PBEsol + Boltzmann transport gives fcc-Cu(100) + 1 N adatom/cell (102 Å² surface cell) (remark: the same calculation in r2SCAN missed its lab check) a degree of diffuse electron scattering, 1 - p (0 when purely specular) of 0.601, a slope of film resistivity versus inverse thickness per surface, thick-film limit of 6.89 μΩ cm nm, a per-defect diffuse scattering cross section of 60.8 Å² and a rise in ρd above the clean-surface value, normalised to one defect per nm² of 6.97 μΩ cm nm.
PBEsol + a Boltzmann size-effect model predicts that B32 LiZn (averaged over orientations, single crystal with fully diffuse surfaces) (remark: not checked against measurements; its bulk resistivity comes from a calculation that missed its lab check) has a resistivity of a 5 nm wide square wire at 295 K of 23.2 μΩ cm, a resistivity of a 10 nm wide square wire at 295 K of 15.0 μΩ cm, a resistivity of a 20 nm wide square wire at 295 K of 10.9 μΩ cm and a resistivity of a 50 nm wide square wire at 295 K of 8.49 μΩ cm.
LAK ΔSCF on r2SCAN geometries predicts that a Zn atom (neighbours O at 1.98, 1.99, 2.03, 2.05 and 2.29 Å; nearest metal Ga at 2.81 Å) in amorphous In-Ga-Zn oxide (In:Ga:Zn = 1:1:2) (defect-free, quenched sample 1) (remark: not checked against measurements; a learned potential made the glass) has a Zn 2p XPS binding energy shift vs. the mean over Zn atoms in the defect-free film of -0.03 eV.
r2SCAN gives an In atom (bonded to 6 O; 3.26 Å from the defect) at interstitial H (charge +1; as a hydroxyl; nearest metals Ga at 2.3 Å, Ga at 2.4 Å, Ga at 2.5 Å, In at 3.1 Å and In at 3.2 Å) in amorphous In-Ga-O with In:Ga = 1:5 (remark: such values missed their lab check, which had only other elements; a learned potential made the glass) a ¹¹⁵In C_Q of 76 MHz and an electric field gradient asymmetry parameter of 0.55.
r2SCAN+rVV10//PBE0-D3(BJ) predicts that the gas-phase reaction Al(N(CH3)2)2(MeCp) → AlH(N(CH3)2)(MeCp) + CH3NCH2 (remark: not checked against measurements) has a molar enthalpy of reaction at 298 K of 151.1 kJ/mol.
LAK + defect scattering theory gives Al vacancy in Pt2Al3 [P-3m1] (the 1a Al site) (remark: not checked against measurements; spin-orbit coupling would change it) a Tr(Δρ0)/(3c) (c → 0) of 17.4 μΩ cm per at.%.
optB86b-vdW on r2SCAN geometries predicts that Pt migration by the interstitial mechanism in WSi2 [I4/mmm] (remark: not checked against measurements; may not be converged with the cell's size) has a transition-state solution energy of Pt, highest saddle, vs. elemental bulk Pt of 7.36 eV.
RPBE at r2SCAN's lattice gives a F interstitial defect complexed with a Ge substitutional in Si (charge -1, C3v symmetry, atom: the defect's F, with 1 Si as neighbours) (remark: may depend on the cell's size and k-points) a highest local vibrational mode (LVM) frequency with only this atom allowed to move of 228 1/cm.
PBE0-D3(BJ)//ωB97X-D3(BJ) gives the protonolysis reaction HfF4(g) + HI(g) → HfF3I(g) + HF(g) (remark: the same calculation in ωB97M-V missed its lab check on activation energies; the saddle lies below the separated products) an enthalpy of the singlet transition state relative to the separated reactants at 298 K of 20.5 kJ/mol.
rev-vdW-DF2 predicts that the reaction Al(N(CH3)2)Br* → AlBr* + N(CH3)2* on Al/Sc-terminated Al3Sc(111) (remark: this method missed its lab check; no saddle was found on the path) has a top of the proposed energy profile, referenced to the adsorbed reactant of 0.68 eV.
r2SCAN predicts that Ni at the coincidence interface of Ru(0001) with β-Si3N4(0001) (one solute atom per 1.58 nm², matched at 25:3 surface cells, rotated by 30°, Si3N4 strained by 2.6% and 2.6%) (remark: this method missed its lab check; an idealized interface, with no sites tried inside the Si3N4; includes a transfer of charge that parted faces wouldn't have) has a Rice-Wang change in work of separation per solute atom, solute on the Si3N4 fracture surface (negative if embrittling) of 0.89 eV and a change in work of separation per unit area, solute on the Si3N4 fracture surface of 0.09 J/m2.
optB88-vdW//rev-vdW-DF2 predicts that CH3CH(CH3)CH(CH3)CH3/Ru(10-15) (remark: the same calculation in rev-vdW-DF2 missed its lab check on binding energies) has an adsorption Gibbs free energy ΔG_ads(T, p) at T = 200 °C and p = 10 Pa, harmonic approximation of 0.25 eV, an adsorption Gibbs free energy ΔG_ads(T, p) at T = 300 °C and p = 10 Pa, harmonic approximation of 0.50 eV and an adsorption Gibbs free energy ΔG_ads(T, p) at T = 400 °C and p = 10 Pa, harmonic approximation of 0.75 eV.
r2SCAN ΔSCF gives an In atom (neighbours O at 2.03, 2.09, 2.11, 2.26 and 2.28 Å; nearest metal In at 2.99 Å; 2.39 Å from the defect) at interstitial H (charge +1; as a hydroxyl; nearest metals In at 2.4 Å, Zn at 2.5 Å, In at 2.6 Å, Zn at 2.9 Å and In at 3.2 Å) in amorphous In-Zn-O with In:Zn = 5:1 (remark: not checked against measurements; a learned potential made the glass; without the cell's charged background, about 0.2 eV higher per unit of positive charge) an In 3d XPS binding energy shift vs. the mean over In atoms in the defect-free film of 0.29 eV.
PBE0-D3(BJ)/SMD//B3LYP-D4 gives OH⁻ attack on SiH3–OSiH3 (molecular model of HSQ) in water with cleavage of the Si–O bond (3 further explicit waters, etchant at 1 mol/L, associative path) (remark: this method missed its lab check; in ωB97M-V/SMD it lies below a neighboring minimum, so is no barrier from that side) a Gibbs energy of activation for TS1 measured from the separated reactants (Si-O formation and H transfer, 25 °C) of 30.7 kJ/mol.
ωB97M-V//ωB97X-D3(BJ) predicts that the fragmentation of gaseous GeCl(OH) into GeCl and OH⁻ upon electron capture (remark: not checked against measurements) has a 0 K thermochemical threshold energy of 2.73 eV.
r2SCAN+rVV10 predicts that the reaction HfCp2Cl2 → Hf(C5H5)Cl2* + C5H5* (HfCp2Cl2 = dichlorobis(cyclopentadienyl)hafnium) on bare Pt(111) (1.07 nm² cell) (remark: this method missed its lab check on barriers; a lower, reacted state exists; its electronic state is in doubt; the saddle covers only part of the step; the saddle may be that of another motion) has an energy barrier with respect to the adsorbed state of 0.47 eV.